formula; symmetry; case; method; remark; result; expt.
LaLuO3; Pnma; +1% uniaxial strain along [001]; PBEsol; -; calculated smallest direct gap 4.126 eV; unstrained LaLuO3 (perovskite, Pnma): optical gap 5.6 eV
CdZn₃Se₂Te₂; Pm; under an applied pressure of 1 GPa; LDA; -; calculated band gap 0.61 eV; -
Pb₃Se₂Te; P3̄m1; -; MACE-MPA-0 (machine-learned potential); without LO-TO splitting; highest zone-center phonon frequency 167 cm⁻¹; -
CdSn4SeTe4; Fmm2; on the lattice of PbSn4SeTe4; PBE; -; "mean distance to the nearest neighbour 3.019 Å; mean distance from the Cd site to its 6 nearest neighbours 3.204 Å"; -